First-principles data

r2SCAN+D3(BJ) predicts that YFI2 (P6_3/mmc, #194) (+1.5% (11-20) biaxial strain) has a lowest zone-center optical phonon frequency (negative if imaginary) of 12.46 cm-1. PET-OMat-S (machine-learned potential) gives Pb5Se4Te (R3m) a formation enthalpy of -0.40 eV/atom. MS-PBEl predicts that Mo7W (I4/mmm, #139) has a theoretical band-gap energy of 0.00 eV. DFT-LDA predicts that V3Cr4W5 (Imm2) (remark: doubtful: it includes the strain energy of another functional's geometry) has an enthalpy of mixing ΔH_mix from the Fm-3m end members VW3 and VCr3 of 53.65 meV atom⁻¹. vdW-DF2 gives ScBr2Cl (C2/m, #12) a cell volume per atom of 31.2 Å3/atom. SevenNet-l3i5 (machine-learned potential) gives Co2LaMgP2 (P-3m1, #164) a cell volume per atom of 15.7 Å3/atom. GGA-PBEsol predicts that ZrAg3NaSe4 (P-43m, #215) (-2% (111) biaxial strain) has a static dielectric constant of 7.5. r²SCAN predicts that Sc2Ru3Ir (R-3m) (on the lattice of Sc2Fe3Ir) has a theoretical band-gap energy of 0.00 eV.